Computed values

When LiZnPO4 (Pna21) is calculated with r2SCAN meta-GGA, the elastic constant (C11) is 99.9 GPa, the elastic constant (C12) is 33.9 GPa, the elastic constant (C13) is 45.5 GPa, the elastic constant (C22) is 104 GPa, the elastic constant (C23) is 36.9 GPa and the elastic constant (C33) is 90.2 GPa.